Simulation summary

Crystal  System  Method  Mean length of its F-W bonds to the surface (before the kick) [Å]  Bader charge on the kicked F atom before the kick [e]  Mean Bader charge on the bonded W neighbors before the kick [e]
tungsten (110) (clean starting surface, added fluorine coverage 3.5 nm⁻²)  recoil ejection of F from the surface, kick along the outward normal to the F atom, which has 2 F-W bonds to the surface and is outermost, 0.85 nm² cell at 0 K  r²SCAN  2.12  -0.68  0.23